Hf2Ti2NbN5 (space group R3m, rhombohedral), -0.5% isotropic strain within the (0001) plane | GGA-PBE | strain normal to the (0001) plane 0.438 %
SbVSe4 (space group P63/mmc), -3.6% biaxial strain in the (0001) plane | PBE+D3(BJ) | strain normal to the (0001) plane 4.152 %
wurtzite BeO (space group P63mc), +3.6% biaxial strain in the (0001) plane | GGA-PBE | strain normal to the (0001) plane -1.348 %
Hf2CSi (space group R-3m), -2% biaxial strain in the (0001) plane | GGA-PBE | strain normal to the (0001) plane 1.957 %
Al3SbAs2 (space group P3m1), -4.5% biaxial strain in the (0001) plane | GGA-PBE | strain normal to the (0001) plane 2.363 %
SrCa2F6 (space group P-3m1), -2.4% biaxial strain in the (0001) plane | GGA-PBEsol | strain normal to the (0001) plane 2.420 %
Ca4PdO6 (space group R-3c), -2.4% biaxial strain in the (0001) plane | r2SCAN meta-GGA | strain normal to the (0001) plane 1.519 %
Ge2SbScTe5 (space group P3m1), +2.4% biaxial strain in the (0001) plane | rVV10 | strain normal to the (0001) plane -1.918 %
Ca3WO6 (space group R-3), -1% biaxial strain in the (0001) plane | r2SCAN meta-GGA | strain normal to the (0001) plane 1.067 %
Sn2CSi (space group R3m, rhombohedral), -1% isotropic strain within the (0001) plane | GGA-PBE | strain normal to the (0001) plane 0.444 %
LiAgNb2O6 (space group R3), +1.2% biaxial strain in the (0001) plane | GGA-PBE | strain normal to the (0001) plane -1.283 %
α-MnTe (space group P63/mmc), -1% biaxial strain in the (0001) plane | GGA-PBE | strain normal to the (0001) plane 0.848 %
FeVO3 (space group R3c, rhombohedral), -1.5% isotropic strain within the (0001) plane | r2SCAN meta-GGA | strain normal to the (0001) plane 1.467 %
pilsenite (Bi4Te3) (space group R-3m, rhombohedral), -1.5% isotropic strain within the (0001) plane | GGA-PBE | strain normal to the (0001) plane 1.902 %
ordered W0.25Mo0.75N (space group P-3m1, trigonal), -1% isotropic strain within the (0001) plane | GGA-PBE | strain normal to the (0001) plane 0.564 %
wurtzite zinc sulphide, -1% isotropic strain within the (0001) plane | r2SCAN meta-GGA | strain normal to the (0001) plane 0.574 %
Bi8Te9 (space group R-3m, rhombohedral), +0.75% isotropic strain within the (0001) plane | PBE+D3(BJ) | strain normal to the (0001) plane -0.839 %
Ti2Sn3S5Se5 (space group P3m1, trigonal), -1.5% isotropic strain within the (0001) plane | PBE+D3(BJ) | strain normal to the (0001) plane 1.091 %
Ge2Si3 (space group R3m), -1.2% biaxial strain in the (0001) plane | GGA-PBE | strain normal to the (0001) plane 0.455 %
Ta2CN (space group P3m1), -3% biaxial strain in the (0001) plane | r2SCAN meta-GGA | strain normal to the (0001) plane 2.613 %
ordered Si0.5Ge0.5 (space group P3m1, trigonal), +1.6% isotropic strain within the (0001) plane | GGA-PBE | strain normal to the (0001) plane -0.492 %
NbPBr (space group P-6m2, hexagonal), -1.5% isotropic strain within the (0001) plane | PBE+D3(BJ) | strain normal to the (0001) plane 0.807 %
WTi2ReS8 (space group P-6m2, hexagonal), +0.8% isotropic strain within the (0001) plane | PBE+D3(BJ) | strain normal to the (0001) plane -0.211 %
ordered Ge0.5Si5.5C (space group R3m, rhombohedral), -2.4% isotropic strain within the (0001) plane | GGA-PBEsol | strain normal to the (0001) plane 1.342 %